Simulation summary

zirconium disilicide (Cmcm, No. 63), isolated [100] nanowire with a diameter of 0.42 nm, made, 3 atoms per unit cell, composition ZrSi$_{2}$, competing magnetic state with local moments up to 0.43 μ_B summing to 0.45 μ_B by PBEsol on rescaled r2SCAN geometries (remark: not checked against measurements; another spin state competes) -> specific ballistic conductance G$_{b}$/A along the wire axis at T = 300 K 1.22 ×10¹⁵ S/m²
Al$_{3}$Hf (I4/mmm, No. 139), isolated [100] nanowire with a diameter of 0.47 nm, made, Strukturbericht D0_22, Al$_{3}$Hf (4 atoms per repeat), competing spin-polarized configuration, peak local moment 0.26 μB, net magnetization 0.42 μB by r2SCAN meta-GGA (remark: not checked against measurements; magnetic here, unlike the bulk, perhaps spuriously; functionals differ widely on its moments; another spin state competes) -> specific ballistic conductance G$_{b}$/A along the wire axis at T = 300 K 0.454 ×10¹⁵ S/m²